Within r2SCAN, AsCaNNi2 (space group Cmcm) is found to have a calculated Eg of 0.00 eV.